(101) surface of α-cristobalite SiO2 with 4.9 Q³ silanols/nm², band of the C-C stretch of CH bonded to two C and Zr (the lower in wavenumber of 2 such; one mode per cell) at the reacting site after the step O-SiMe3* + ZrCp(NMe2)3 → O-Zr(C5H5)(NMe2)2* + SiMe3(NMe2) (earlier: SiMe3(NMe2) binds at O-H and loses NMe2 as HNMe2), 1.6 nm² cell
functional: r2SCAN+rVV10
remark: such values missed their lab check in r2SCAN+rVV10; the product may have lower forms
harmonic normal-mode frequency: 1148 cm⁻¹
harmonic wavenumber ν̃ of the deuterated analogue (D instead of H): 1089 cm⁻¹

clean Ru(0001), band of the up-and-down vibration of H bonded to three Ru (one mode per cell) at the reacting site after the step NH2* → NH* + H* (earlier: NH2 is adsorbed alone), 1.0 nm² cell
functional: r2SCAN+rVV10
remark: such values missed their lab check in r2SCAN+rVV10; the product may have lower forms
harmonic normal-mode frequency: 1208 cm⁻¹
harmonic wavenumber ν̃ of the deuterated analogue (D instead of H): 856 cm⁻¹

a-InGaZnO4 surface at a coverage of 6.9 OH/nm², band of the bend of OH bonded to Ga and In (the highest in wavenumber of 3 such; one mode per cell) at the reacting site before the step O-H* + O-AlMe2* → (O)2AlMe* + CH4 (earlier: AlMe3 monomer binds at O-H and loses Me as CH4), 1.2 nm² cell
functional: rev-vdW-DF2
remark: such values missed their lab check in r2SCAN+rVV10; one small patch, and a learned potential made the glass
harmonic normal-mode frequency: 1029 cm⁻¹

Hf1 O2 (space group No. 29), Sr–H defect pair (Sr_Hf–H_i), charge -1, C1 symmetry, local vibrational mode: the 2nd highest of 3, a bend or wag of H across its bond to O
functional: DFT (r2SCAN)
remark: the structure may be metastable in r2SCAN
mode frequency (harmonic): 971 cm⁻¹
harmonic frequency ω with an O atom 0.97 Å away from the defect's H labeled as ¹⁸O instead of ¹⁶O: 968 cm⁻¹

As1 Ga1, C–Te defect pair (C_As–Te_As), charge 0, Cs symmetry, local vibrational mode: the 3rd highest of 3, mainly a stretch of Ga-C
functional: DFT (r2SCAN)
mode frequency (harmonic): 555 cm⁻¹
harmonic wavenumber for a supercell of 64 lattice sites with single-k-point sampling: 553 cm⁻¹
vibrational frequency in the harmonic approximation with the defect's C labelled as ¹³C rather than ¹²C: 534 cm⁻¹

hydroxylated bixbyite In2O3(111), with 3.4 bridging OH per nm², band of the bend of OH bonded to Hf and In (mixed with the Hf-O stretch of OH bonded to Hf and In; the lower in wavenumber of 2 such; one mode per cell) at the reacting site after the step O-H* + HfCl4 → O-HfCl3* + HCl, 1.8 nm² cell
functional: DFT (PBEsol)
remark: such values missed their lab check in r2SCAN+rVV10; the product may have lower forms
harmonic normal-mode frequency: 533 cm⁻¹

GaN(10-10) slab with a single H adsorbed on every top-layer N and a single NH2 on every top-layer Ga, band of the umbrella of CH3 bonded to Si (3 modes per cell) at the reacting site after the step N-H* + SiMe3(NMe2) → N-SiMe3* + HNMe2, 1.0 nm² cell
functional: DFT (PBEsol)
remark: another conformer than in r2SCAN+rVV10; the product may have lower forms
harmonic freq. (intensity-weighted avg.): 1205 cm⁻¹

hexagonal GeO2, Al–P defect pair (Al_Ge–P_Ge), charge 0, C1 symmetry, local vibrational mode: the 2nd highest of 12, mainly a stretch of O-P
functional: DFT (r2SCAN)
remark: its lab check passed, but had no case like this
mode frequency (harmonic): 1065 cm⁻¹
harmonic frequency ω with an O atom 1.55 Å away from the defect's P labeled as ¹⁸O instead of ¹⁶O: 1021 cm⁻¹

Si, Al–N defect pair (Al_Si–N_Si), charge -1, Cs symmetry, local vibrational mode: the highest of 2
functional: HSE06 at r2SCAN's lattice
harmonic wavenumber for a supercell of 64 lattice sites with single-k-point sampling: 740 cm⁻¹

Al1 N1, Y–H defect pair (Y_Al–H_i), charge -1, Cs symmetry, local vibrational mode: the 2nd highest of 3
functional: PBEsol at r2SCAN's lattice
mode frequency (harmonic): 1475 cm⁻¹

amorphous Si3N4 with 4.3 NH2 and 4.3 NH per nm², band of the antisymmetric N-H stretch of hydrogen-bonded NH2 bonded to Si (one mode per cell) at the reacting site before the step N-H* + Hf(NMe2)4 → N-Hf(NMe2)3* + HNMe2, 1.2 nm² cell
functional: DFT (PBEsol)
remark: such values missed their lab check in r2SCAN+rVV10; one small patch, and a learned potential made the glass
harmonic normal-mode frequency: 3540 cm⁻¹

hydroxyl-covered (0001) face of alpha-Al2O3 with 15.3 bridged OH groups/nm², band of the symmetric Mo-F stretch of F bonded to Mo (one mode per cell) at the reacting site before the step O-H* + (O)2MoF4* → (O)3MoF3* + HF (earlier: MoF6 binds at O-H and loses F as HF, then the grafted group loses F as HF to another O-H), 1.4 nm² cell
functional: rev-vdW-DF2
remark: such values missed their lab check in r2SCAN+rVV10; less sure, as it couples to atoms that were held
harmonic normal-mode frequency: 605 cm⁻¹

baddeleyite (ZrO2), N–Si defect pair (N_O–Si_Zr), charge -1, at a 4-fold site of O, C1 symmetry, local vibrational mode: the 2nd highest of 3
functional: DFT (r2SCAN)
remark: its lab check passed, but had no case like this; may lie within the host's longitudinal optical band
mode frequency (harmonic): 835 cm⁻¹
wavenumber ν̃ in the harmonic approximation (Si-30 replacing Si-28 on the defect's Si site): 831 cm⁻¹
localised-mode wavenumber in the harmonic approximation for ¹⁵N rather than ¹⁴N on the defect's N site: 832 cm⁻¹

2H-MoS2 (space group P63/mmc), C on S's site next to Cl on S's site, 2H polytype, at the measured lattice, charge 0, C3v symmetry, local vibrational mode: the 2nd highest of 2
functional: DFT (PBEsol)
mode frequency (harmonic): 599 cm⁻¹

clean Mo(110), band of the rock of CH3 bonded to three Mo (the higher in wavenumber of 2 such; one mode per cell) at the reacting site after the step OMe* → O* + CH3* (earlier: OMe is adsorbed alone), 1.1 nm² cell
functional: DFT (PBEsol)
remark: such values missed their lab check in r2SCAN+rVV10; the product may have lower forms
harmonic normal-mode frequency: 679 cm⁻¹

h-BN, Mg–H defect pair (Mg_B–H_i), at the measured lattice, charge +1, C1 but nearly Cs symmetry, local vibrational mode: the only one, mainly a stretch of N-H
functional: RPBE
mode frequency (harmonic): 3399 cm⁻¹

C-type Sc2O3, N–vacancy defect pair (N_O–V_O), charge -1, C1 symmetry, local vibrational mode: the only one
functional: DFT (r2SCAN)
remark: its lab check passed, but had no case like this; may lie within the host's longitudinal optical band
mode frequency (harmonic): 720 cm⁻¹

clean Ir(111), band of the Ir-H stretch of IrH bonded to 9 Ir (one mode per cell) at the reacting site after the step H2O → OH* + H* (H2O dissociates at a bond to H), 1.0 nm² cell
functional: rev-vdW-DF2
remark: such values missed their lab check in r2SCAN+rVV10; the product may have lower forms
harmonic normal-mode frequency: 2067 cm⁻¹

Ge, Al–N defect pair (Al_Ge–N_Ge), at the measured lattice, charge -2, Cs symmetry, local vibrational mode: the highest of 5, shared by the defect's N and Al
functional: RPBE
remark: the cell may be too small
harmonic wavenumber for a supercell of 64 lattice sites with single-k-point sampling: 634 cm⁻¹